We ran r²SCAN on a (0 0 1)-oriented surface of ThGe$_{2}$ (thorium digermanide) [No. 63] (film thickness 4.0 Å) and found that its calculated band gap E$_{g}$ is 0.00 eV.